Computed values

[rev-vdW-DF2 on r2SCAN+rVV10 geometries] amorphous GeSe2, one H2O molecule, at one cell's bottleneck, centred 2.05 Å from the nearest atom of the undisturbed glass, closest contact H to Se 2.26 Å (remark: not checked against measurements; a learned potential made the glass; a lower path may be missing): activation energy of permeability (peak of the lowest-barrier path across the glass, gas-phase reference) = 0.13 eV, Ea for diffusion (highest transition state on the easiest route through the glass vs. the most stable site) = 0.63 eV
[PBE0-D3(BJ)//ωB97X-D3(BJ)] gas-phase reaction AlH(CH₃)(NH₂) + NH₃ → AlH(NH₂)₂ + CH₄ (remark: the same calculation in ωB97M-V missed its lab check on activation energies): enthalpy of the singlet transition state relative to the separated reactants at 298 K = 25.4 kJ mol⁻¹
[HSE06 hybrid DFT] 2H-MoS2 (P63/mmc), interstitial B (remark: a lower state may be missing; this method missed its lab check): transition level (+/-) below Ec = 0.82 eV
[r2SCAN meta-GGA] anatase titanium dioxide, Y atom occupying a Ti lattice site (Y_Ti), spin magnetic moments of 2 and 1 μB in charge states +1 and 0, respectively (remark: the same atoms are lower as another defect; such values missed their lab check): effective harmonic phonon energy of the q = +1 potential energy curve in the +1/0 configuration coordinate diagram = 32 meV, ΔE_rel at q = 0, initial geometry q = +1 = 1.13 eV, Huang–Rhys factor in charge state 0, starting from the geometry of charge state +1 = 26, effective harmonic phonon energy of the q = 0 potential energy curve in the +1/0 configuration coordinate diagram = 38 meV
[HSE06 on r2SCAN geometries] Tl-doped 4H-SiC (P6₃mc, 1.3×10²¹ cm⁻³, 2.78% of C sites substituted), ordered array of neutral impurities on hexagonal (h) sites, 4 nearest-neighbor Si, pure host's r2SCAN lattice, local symmetry 3m, spin-orbit coupling neglected (remark: not checked against measurements): calculated band gap Eg of the undoped host = 3.137 eV
[binary-encounter-Bethe (BEB) theory on G0W0 levels//ωB97X-D3(BJ)] gaseous SiHFI2, name: fluorodiiodosilane (remark: not checked against measurements): k_ion (Maxwellian electrons, kBT = 2 eV) = 5.6e-16 m³/s, k_ion (Maxwellian electrons, kBT = 3 eV) = 4.4e-15 m³/s, k_ion (Maxwellian electrons, kBT = 5 eV) = 2.6e-14 m³/s, k_ion (Maxwellian electrons, kBT = 10 eV) = 1.2e-13 m³/s
[rev-vdW-DF2] pristine MgO(100), band of the antisymmetric C-H stretch of CH3 bonded to Mg and Si (mixed with the antisymmetric C-H stretch of CH3 bonded to Si; 2 modes per cell) at the reacting site after the step SiMe3(NMe2) → SiMe3* + NMe2*, in-plane cell area of 1.4 nm² (remark: such values missed their lab check in r2SCAN+rVV10; the product may have lower forms): intensity-weighted average harmonic wavenumber = 2980 cm^-1
[HSE06 hybrid DFT] N on O's site near the interface of Al2O3 on GaN(0001), 4.7 Å into the amorphous Al2O3 from interface 1, the Ga face, (0001), of GaN against Al2O3, at a site bonded to 3 Al (remark: one site in one model; the glass itself may hold the carrier; this method missed its lab check; includes rebonding): offset ΔQ of the potential energy minima in the configuration coordinate diagram, +1/0 = 10.7 amu^½ Å
[r2SCAN+rVV10//rev-vdW-DF2] Si₃H₈* → SiH₃SiH₂* + SiH₃* on Cp-precovered (1.9 nm⁻²) Co/Si-terminated CoSi(100), in-plane cell area 1.56 nm² (remark: the same calculation in rev-vdW-DF2 missed its lab check on clean surfaces' barriers; the slab's lower magnetic state isn't used): reverse activation barrier from the separately adsorbed products = 1.36 eV, saddle-point energy with respect to the gaseous reactant = -3.12 eV
[HSE06-D3(BJ) on r2SCAN+rVV10 geometries] single-layer H-WTe₂ atop a polar single layer of α-In₂Se₃-structured Ga₂S₃, 1×1 on 1×1 cells, the polar layer strained to fit, the polar layer's dipole away from H-WTe2, which lies on its sixfold side (remark: not checked against measurements): V(top vacuum) − V(bottom vacuum) = -1.607 V
[harmonic transition-state theory on RPBE//rev-vdW-DF2] the reaction N2H4* → NH2NH* + H* on Mo(321) precovered with 6.3 Br per nm², 1.11 nm² cell (remark: the barrier may be too high, as the path starts above the reactants' lowest state): log10 k_fwd (s⁻¹) at 200 °C = 6.8, log10 k_fwd (s⁻¹) at 300 °C = 7.8, log10 k_fwd (s⁻¹) at 400 °C = 8.6, log10 kb (s⁻¹ per site, unit coverages) at 300 °C = 0.8
[HISS] near-interface Si vacancy in Si₂N₂O/Si(001), 5.0 Å into Si from interface 2, 4-fold Si-coordinated site (remark: one site in one model; a nearby site is lower; a lower state of another sort isn't counted; the same calculation in HSE06 missed its lab check): ε(0/-1) − E_VBM, Si = 1.13 eV
[harmonic transition-state theory on r2SCAN+rVV10//rev-vdW-DF2] decomposition of adsorbed SiH₃Cl to adsorbed SiH₃ and adsorbed Cl on silicon-terminated tetragonal MoSi₂(112) with 8.1 preadsorbed chlorine atoms per square nanometer, in-plane cell area 1.24 nm² (remark: the same calculation in rev-vdW-DF2 missed its lab check on clean surfaces' barriers; the surface itself rearranges; the layer has a lower arrangement that the search missed; may include a further rebuilding of the surface): log10 k_fwd (s⁻¹) at 200 °C = -16.2, log10 k_fwd (s⁻¹) at 300 °C = -11.3, log10 k_fwd (s⁻¹) at 400 °C = -7.9
[HSE06 hybrid DFT] O vacancy near the interface of HfO2/SiO2 on Si(001) (model 2), 0.3 Å into amorphous HfO₂ from interface 3 (the second SiO₂/HfO₂ interface), site bonded to 3 Hf (remark: one site in one model): spin-only total magnetic moment of the supercell, charge state +1 = 1 Bohr magnetons, minimum hafnium–hafnium separation across the vacancy in the +1 charge state = 3.45 angstrom, maximum on-site spin moment from Hirshfeld partitioning, on Hf, charge state +1 = 0.36 Bohr magnetons
[DFT (PBEsol)] α-cristobalite SiO2(101) with 4.9 single silanols per nm², band of the Si-O stretch of O bonded to Hf and Si (mixed with the Hf-O stretch of O bonded to Hf and Si; one mode per cell) at the reacting site before the step Hf-O-H* + ZnEt2 → Hf-O-ZnEt* + C2H6 (earlier: HfCl4 binds at O-H and loses Cl as HCl, then H2O replaces the grafted group's Cl with OH, releasing HCl (three times)), 1.6 nm² cell: average length of the stretching bonds = 1.619 angstrom
[HSE06 hybrid DFT] β-Ga2O3 (C2/m), N on O's site next to Zn on Ga's site, charge +2, spin 1, on the Ga site with 4 O at a mean 1.84 Å and the O site with 3 Ga at a mean 1.91 Å, about C1 symmetry, nucleus: Ga with 5 O at 1.89 to 2.05 Å, 3.05 Å from the atom with the most spin (remark: the ground state is unsure; the isotropic part lacks core polarization): gallium-69 hyperfine parameter along the principal axis of weakest coupling = 5.66 MHz, gallium-69 hyperfine parameter along the principal axis of second-strongest coupling = 5.79 MHz, largest-magnitude principal value of the ⁶⁹Ga hyperfine tensor = 11.2 MHz
[transition-state theory on r2SCAN+rVV10] porous organosilicate glass (SiCOH) with two methyl groups to three Si (modelled as Si27C18O45H54), reaction Si-O + H2S → Si-SH + H-O of one molecule with one Si-O bond, at one 1.63 Å bond picked as typical, with the attacked Si bonded to 3 O and 1 C, and the leaving O to 2 Si at an angle of 143° to the bond (remark: not checked against measurements; the glass is a bond-switching model; rough, as the saddle's unstable mode wasn't resolved; no tunnelling or back reaction): common logarithm of the preexponential factor A in s⁻¹ (T = 900 °C, zero-point contribution included) = 10.3
[HSE06 on r2SCAN geometries] amorphous InGaZnO_x (In/Ga/Zn molar ratio 3/2/1), Ga atom (bonded to 4 O at 1.84 to 1.94 Å), sample 3, generated by quenching, no defect introduced (remark: such values missed their lab check; a learned potential made the glass): nuclear quadrupole coupling constant C_Q of ⁷¹Ga = 13.8 MHz
[r2SCAN ΔSCF on r2SCAN+rVV10 geometries] hydroxylated m-HfO₂(1̄11) surface with terminal OH, bridging OH and H₂O coverages of 2.3, 2.3 and 2.3 nm⁻², C atom (in C12H33HfN4; bonded to 2 H, N and C; one of 4 alike) of reacted Hf(NEtMe)4 (turned into C12H33HfN4 (with H from the slab, on Hf and O)), surface coverage 0.76 nm⁻² (remark: its lab check passed, but had no case like this; other products may be lower): EB(C 1s) (adsorbate-free surface E_vac = 0, calibrated to one experimental line) = 290.47 eV
[B3LYP-D4/C-PCM with no outer waters] [Fe(C₅H₁₁NO₂S)(OH)(H₂O)₄]2+ cation in aqueous media, octahedral, sextet, ligand bound by 1 carboxyl O, protonated at amine N; ligand, in any protonation state: L-methioninate: d(O–H) of the most positively charged hydrogen = 0.972 angstrom, zero-point energy = 734.5 kJ mol⁻¹, CN of Fe = 6
[HSE06 on r2SCAN+rVV10 geometries] 2H-MoSe2 (P63/mmc) with I on 6.25% of the Se sites (2.0×10²¹ cm⁻³), bulk layered crystal, periodic array of neutral dopants, at the undoped r2SCAN+rVV10 lattice, no spin-orbit coupling (remark: not checked against measurements; its carriers are neither clearly free nor bound; the conduction band edge is ill-defined): shift on doping of the fourth-lowest level into which the conduction band edge splits (majority spin) = 0.173 eV, spectral weight of the fourth-lowest level into which the conduction band edge splits (majority spin) = 13 %
[LAK on r2SCAN geometries] a-InGaZnO₄ (low density, 4.75 g/cc), O atom (neighbours In at 2.05 Å (which has 4 O), In at 2.10 Å (5 O), In at 2.14 Å (3 O); 2.82 Å from the defect) at an O vacancy holding one H (charge 0; as H on metal; the missing O was bonded to 2 In and 1 Ga; nearest metals Ga at 1.8 Å, In at 2.3 Å, Zn at 2.9 Å, In at 3.0 Å and Ga at 3.1 Å) (remark: not checked against measurements; a learned potential made the glass; this form is never the stable one in HSE06): ¹⁷O a_iso = -109 MHz, smallest-magnitude principal component of the oxygen-17 hyperfine interaction = -96.0 MHz, principal ¹⁷O hyperfine coupling constant of intermediate magnitude = -97.0 MHz, principal value of A(¹⁷O) with the largest magnitude = -134 MHz
[r2SCAN on HSE06 geometries] ordered Hf₀.₅Zr₀.₅O₂ (Pc, monoclinic), Sc atom occupying a Hf lattice site (Sc_Hf), polar orthorhombic phase, Hf and Zr in alternate (001) planes, charge +1, spin 1, about C1 symmetry, nucleus: Hf with 7 O at 2.02 to 2.25 Å, 2.25 Å from the atom with the most spin (remark: a lower, rearranged state exists; the isotropic part lacks core polarization): Hf-177 isotropic HFCC = -7.90 MHz, axial part (A∥ − A_iso)/2 of the ¹⁷⁷Hf hyperfine tensor = 0.34 MHz
[r2SCAN-D4/SMD//B3LYP-D4] HF-induced Si–Si bond scission in the silicon model cluster Si(SiH₃)(OH)₂–SiH₃ in the aqueous phase, A-type (associative) path, +1 explicit H2O, 1 M etchant (remark: this method missed its lab check): largest free energy barrier at 25 °C measured from the reactants or any preceding minimum = 85.2 kJ mol⁻¹, log₁₀(k_TST/s⁻¹) per bond (25 °C, [etchant] = 1 M) = -2.1
[HSE06 hybrid DFT] interstitial carbon near the interface between amorphous HfO₂ and the underlying amorphous InGaZn₄O₇, 1.1 Å into the amorphous InGaZn4O7 from interface 2, bonded to 3 O at charge +4, bonded to 1 In + 2 O at charge 0 (remark: one site in one model; the defect moves or rebonds away from this site; this method missed its lab check): C1̄3 isotropic hyperfine constant (A_iso) on the maximum-spin atom, charge state +1 = 2.7 MHz
[r2SCAN+rVV10//rev-vdW-DF2] chd adsorbed on Ru(0001) precovered with 11.8 F per nm², 1.02 nm² cell, chd: 1,3-cyclohexadiene (remark: the same calculation in rev-vdW-DF2 missed its lab check on clean surfaces; includes a transfer of charge that depends on the cell, and is probably overstated): energy of adsorption (negative = exothermic) = -1.24 eV
[RPBE on r2SCAN geometries] TiTaN₂ (I4₁/amd, tetragonal), Pd interstitial migration, ordered alloy (remark: not checked against measurements): migration energy along [010] = 0.72 eV, migration energy for three-dimensional diffusion = 0.87 eV, formation energy of the highest transition state for Pd migration, referenced to bulk Pd = 9.10 eV
[PBE0-D3(BJ) on r2SCAN+rVV10 geometries] a-Si:H with C_H = 10 at.% (simulation cell: H₁₂Si₁₀₈), reaction Si-Si + HBr → Si-Br + H-Si of one molecule with one Si-Si bond, single site chosen for low TS energy: bond length 2.33 Å, attacked Si bound to 4 Si, leaving Si bound to 4 Si at 89°, 111° and 134° to the reacting bond (remark: not checked against measurements; a learned potential made the glass; some cells of the glass have a lower form): encounter complex energy relative to the infinitely separated molecule and glass = -0.54 eV
[TASK on r2SCAN geometries] InP (F-43m) with Hg on 1.56% of the In sites (3.1×10²⁰ cm⁻³), periodic array of neutral dopants, at the undoped r2SCAN+rVV10 lattice, no spin-orbit coupling (remark: not checked against measurements): free-hole-to-acceptor ratio p/NA = 1
[r2SCAN ΔSCF] In-Ga-O in the amorphous phase (In:Ga at. ratio 2:1), Ga atom (neighbours O at 1.87, 1.88 and 1.91 Å; H at 1.55 Å; nearest metal Ga at 3.17 Å; 1.56 Å from the defect) at an O vacancy holding one H (charge +1; as H on metal; the missing O was bonded to 2 In and 2 Ga; nearest metals Ga at 1.8 Å, Ga at 2.6 Å, In at 2.7 Å, Ga at 3.5 Å and Ga at 3.5 Å) (remark: not checked against measurements; a learned potential made the glass; includes a lasting rearrangement of the glass; without the cell's charged background, about 0.2 eV higher per unit of positive charge): core-electron binding energy shift ΔCEBE of Ga 2p from the Ga mean in the defect-free film = 0.27 eV
[ωB97M(2) with measured sublimation enthalpies] WO₂Cl₂(g) + 3 H₂(g) → W(s) + 2 HCl(g) + 2 H₂O(g) (remark: the same calculation in ωB97M-V missed its lab check): enthalpy of reaction at 298 K = 0.78 eV
[r2SCAN+rVV10//rev-vdW-DF2] the reaction Si3H8* → SiH3SiH2SiH2* + H* on Ni/Si-terminated NiSi(111) precovered with 1.9 dmap per nm², 1.54 nm² cell, dmap: 1-dimethylamino-2-propoxide (remark: the same calculation in rev-vdW-DF2 missed its lab check on clean surfaces' barriers; the layer rearranges into a lower form than its reference; the layer has a lower arrangement that the search missed; getting through the layer probably has a higher barrier; no saddle, as the path falls straight to the products; the top lies below the separated reactants or products): maximum energy along the proposed path relative to the separately adsorbed products = 1.24 eV